Simulation summary

r²SCAN+D3(BJ) run on LuHAt2 [No. 194] finished: hole effective mass (harmonic mean over directions) = 0.948 m₀
rev-vdW-DF2 run on intermetallic Ca4Cu3AuGa2 [No. 8] finished: DOS near E_F (about ±0.2 eV) = 0.523 states/eV per atom
r²SCAN run on Hg4S2SeTe [No. 121] finished: lowest Γ-point phonon frequency excluding acoustic modes (imaginary reported as negative) = 15.03 cm^-1
r²SCAN+SOC run on BaNi2As2 (barium nickel arsenide) [No. 164] finished: DOS near E_F (about ±0.2 eV) = 0.581 states/eV per atom
vdW-DF3-opt1 run on B2AsP [No. 8] finished: volume per atom = 13 A^3/atom
r²SCAN run on La3ZnAl3Si2 [P-62m] finished: volume per atom = 23 A^3/atom
LDA run on cubic magnesium fluorozirconate finished: direction-averaged optical dielectric constant = 2.050, static refractive index n(0) averaged over directions = 1.432, signed birefringence (n_ε − n_ω) = 0.000
PBEsol run on MgGa2Se2STe [No. 1] finished: VRH shear modulus G = 17.90 GPa, modulus of elasticity (Hill average) = 45.71 GPa, maximum phonon frequency at Γ (simulation cell) = 330.0 cm^-1, mixing enthalpy with respect to P1 MgGa2Se3Te and P1 MgGa2S3Te = 3.075 meV/atom, VRH Poisson's ratio = 0.277, speed of sound (longitudinal, polycrystalline) = 3.623 km/s
PBEsol run on Ir4P4Te3S [No. 146] finished: formation enthalpy = -0.6 eV per atom
LAK run on Pb2CaBiBr2Cl [No. 123] finished: volume per atom = 37 A^3/atom
PBEsol run on GaAl2P2Sb [No. 119] finished: formation enthalpy = -0.3 eV per atom
optB86b-vdW run on Mg2Hg2Te3Se [Cm] (remark: doubtful: it includes the strain energy of another functional's geometry) finished: mixing enthalpy with respect to Cm MgHgSe2 and Cm MgHgTe2 = -11.65 meV/atom
MACE-MPA-0 (machine-learned potential) run on In2Au3P5 [R3m] finished: VRH shear modulus G = 12.75 GPa, modulus of elasticity (Hill average) = 35.76 GPa, elastic constant C11 = 98.07 GPa, elastic constant C12 = 59.28 GPa, elastic constant C13 = 41.94 GPa, elastic constant C33 = 78.30 GPa
rVV10 run on Au4Se4Br3Cl [No. 1] finished: VRH shear modulus G = 9.51 GPa, modulus of elasticity (Hill average) = 25.18 GPa, maximum phonon frequency at Γ (simulation cell) = 289.5 cm^-1, mixing enthalpy with respect to P-1 AuSeCl and P-1 AuSeBr = 0.551 meV/atom, VRH Poisson's ratio = 0.323, speed of sound (longitudinal, polycrystalline) = 2.314 km/s
PBEsol run on intermetallic HfTi5Mo2Ga4 [No. 12], under biaxial strain of +2.4% in the (001) plane, other dimensions fixed (remark: without LO-TO splitting) finished: ω_max(Γ) = 280 cm^-1
r²SCAN run on CuInSiS4 [No. 82], constrained to the CuInSiSe4 lattice finished: mean nearest-neighbour distance = 2.261 Å, mean bond length between the S site and its 3 nearest neighbours = 2.382 Å